First-principles data

am-Ga$_{2}$O$_{3}$, O atom (bonded to 3 Ga; 3.01 Å from the defect) at interstitial H (charge +1; as a hydroxyl; nearest metals Ga at 2.4 Å, Ga at 2.5 Å, Ga at 2.5 Å, Ga at 2.7 Å and Ga at 2.8 Å); HSE06 on r2SCAN geometries (remark: such values missed their lab check; a learned potential made the glass); nuclear quadrupole coupling constant C_Q of ¹⁷O 4.54 MHz
As$_{2}$Se$_{3}$ in non-crystalline form, reaction As-As + H2O → As-OH + H-As of one molecule with one As-As bond, at one 2.48 Å bond picked as typical, with the attacked As bonded to 2 Se and 1 As, and the leaving As to 2 Se and 1 As at angles of 87° and 88° to the bond, before the molecule comes; r2SCAN+rVV10 (remark: a learned potential made the glass); net Bader charge of the arsenic atom under attack 0.36 e; partial charge (Bader) on the leaving As 0.33 e
removal of one bromine atom from an isolated IrBr(CO) molecule to leave Ir(CO); ωB97M-V//ωB97X-D3(BJ) (remark: not checked against measurements); BDE(0 K) 2.89 eV
vapor-phase conversion of Si(CH₃)₃(N(CH₃)₂) to SiCl(CH₃)₂(N(CH₃)₂) through ligand exchange with AlCl₃ (coproduct Al(CH₃)Cl₂); ωB97M-V//ωB97X-D3(BJ); Eckart tunneling coefficient of the highest-lying transition state at 100 °C 1; Eckart tunneling coefficient of the highest-lying transition state at 200 °C 1; Eckart tunneling coefficient of the highest-lying transition state at 300 °C 1; Eckart tunneling coefficient of the highest-lying transition state at 400 °C 1
Si$_{2}$N$_{2}$O [No. 36], vacancy-O pair (Vac$_\text{Si}$–O$_\text{N}$), charge -1, atom: Si with 2 O at 1.62 Å and 2 N at 1.71 to 1.73 Å, 1.6 Å from the defect; PBEsol ΔSCF on r2SCAN geometries (remark: such values missed their lab check; the frozen core may make Si's shifts 10 to 20% too large); Si 2p core-level shift (CLS) referenced to the ideal bulk crystal -0.22 eV
H_i near the a-Al$_{2}$O$_{3}$/a-InGa$_{3}$Zn$_{2}$O$_{8}$ interface, amorphous Al$_{2}$O$_{3}$ layer, 2.4 Å away from interface 2, bonded to 1 oxygen when the charge is +1 and to 2 aluminum when it is -1; TASK (remark: one site in one model; a metastable level in HSE06; the same calculation in HSE06 missed its lab check); 0/-1 CTL referenced to the VBM of amorphous InGa$_{3}$Zn$_{2}$O$_{8}$ 1.40 eV
bare Mo(110) vs. a-InGaZnO$_{4}$ (6.9 OH/nm²), initial uptake of MoO2Cl2 after the inhibitor (dimethylamino)trimethylsilane (100 Pa; a layer with a one-molecule gap in each cell wherever it stays), precursor partial pressure 10 Pa; transition-state theory on rev-vdW-DF2//r2SCAN+rVV10 (no better than guessing on published processes) (remark: this method missed its lab check on sticking probabilities; first steps on ideal surfaces, not a film's selectivity; one patch of a glass that a learned potential made; the limits are for a further step that takes 1 s or no time; the slab has a lower form; this approach missed its lab check on selectivity; uptake on InGaZnO4 is rough; uptake on Mo(110) may be too high); log10 uptake-rate ratio, Mo(110) over InGaZnO$_{4}$, at 250 °C (lower bound) 0.0; upper estimate of log10 of the uptake rate on Mo(110) relative to InGaZnO$_{4}$ at 250 °C 4.2
In_Ga substitutional defect at the 180° DW on (21$\bar{3}$0) in wz-GaN, IDB* with kinks 2.5 u.c. apart, migration step = shift of the existing kinks, q = 0, A$_{wall}$ = 87 Å² per defect; PBEsol on r2SCAN+rVV10 geometries (remark: not checked against measurements); ΔE‡ of the domain-wall step through the defect, easier direction 1.037 eV; ΔE‡ of the domain-wall step through the defect, harder direction 1.043 eV; overall energy barrier for the domain wall to pass the defect, easier direction 1.235 eV; ΔE$_{barrier}$ for the DW to pass the defect, overall, harder direction 1.243 eV; pristine-wall migration barrier for the same area of wall 1.095 eV
pristine TiN(100), surface Ti atom (bonded to 5 N, and to O of the adsorbate; 0.1 Å below the adsorbate-free surface's top heavy atom) beside intact adsorbed H2O, adsorbed at a surface density of 0.86 × 10¹⁴ per cm²; PBEsol ΔSCF on r2SCAN+rVV10 geometries (remark: its lab check passed, but had no case like this; its calibration, in a metal, may not carry over); BE(Ti 2p3/2) relative to the Fermi edge with single-line experimental calibration 454.87 eV
BP [No. 216], 1/2[1$\bar{1}$0](111) slip, cut between bilayers, i.e. shuffle set; LDA on r2SCAN geometries (remark: not checked against measurements); unstable stacking energy, atoms relaxed only perpendicular to the fault plane 3580 mJ/m²
amorphous InGaZnO4 of low density (5.53 g/cm³), O atom (bonded to 2 In and 1 Zn at 1.97 to 2.09 Å), defect-free, quenched sample 1; r2SCAN with semicore states (remark: such values missed their lab check; a learned potential made the glass); nuclear quadrupole coupling constant C_Q of ¹⁷O 4.22 MHz
non-crystalline SiO$_{2}$ with 4.1 surface OH groups per square nanometer, MoCl5 adsorbed on a full inhibitor layer of acetic acid (bound by AcOH + OH* → C2H3O2* + H2O; 3.4 per nm²), slab cell with a surface area of 1.45 nm²; HSE06-D3(BJ)//r2SCAN+rVV10 (remark: not checked against measurements; one patch of a glass that a learned potential made; the slab has a lower form); non-dissociative adsorption energy (negative if bound) -1.16 eV